compound	symmetry	system	method	remark	E_f [eV]
monoclinic YScN2	#12	neutral Y self-interstitial (Y_{i}), 32-atom cell, from the pure elements	PBEsol	-	7.09
trigonal Mo2Zn9Al3	#164	neutral Mo monovacancy (VMo), 42-atom cell, from the pure elements	PBEsol	-	2.86
hexagonal Sc3As2Te	#194	neutral Te-on-Sc antisite defect (TeSc) (next to 3 As and 3 Te), 48-atom cell, from the pure elements	TM	doubtful: it includes the strain energy of another functional's geometry	4.49
triclinic ThTa2O7	#2	neutral O monovacancy (VO) (site 7 of 7), 40-atom cell, from the pure elements	r2SCAN	-	5.65